Simulation summary

A sheet of WMoO6 (+2% biaxial strain in its plane) was studied in DFT-LDA (remark: doubtful), where its work function φ equals 8.9 eV.

Within DFT (PBE), a two-dimensional crystal of Ta2Se3S (remark: doubtful) is found to have a work function φ of 5.5 eV.

Within hybrid DFT (HSE06), a sheet of Hf2ZrSnSe8 (+1% biaxial strain in its plane) (remark: doubtful: the step to a band edge, which was taken from another method's bands, may not hold here) is found to have a work function φ of 6.3 eV.

Within hybrid DFT (HSE06), a sheet of CuGaSeTe (remark: doubtful: this k-mesh is coarse for a metal) is found to have a work function φ of 4.9 eV.

Within DFT (PBEsol), a two-dimensional crystal of WVSe2Te2 (remark: doubtful) is found to have a work function φ of 4.7 eV.

Within PBEsol+SOC, a sheet of ReSSe (remark: doubtful) is found to have a work function φ of 4.3 eV.

Within revPBE, a two-dimensional crystal of ZrSnTe4 is found to have a work function φ of 5.2 eV.

A sheet of MoReS4 was studied in DFT (r2SCAN), where its work function φ equals 4.5 eV.

Within rev-vdW-DF2, a sheet of Zr2TaNbS4Se4 (remark: doubtful) is found to have a work function φ of 5.5 eV.

Within DFT (r2SCAN), a two-dimensional crystal of Hf2Te2P is found to have a work function φ of 5.0 eV.

Within BLYP, a sheet of Sn4Se3STe4 (remark: doubtful) is found to have a work function φ of 5.2 eV.

A sheet of HfSnSe10 was studied in DFT-LDA (remark: doubtful), where its work function φ equals 5.6 eV.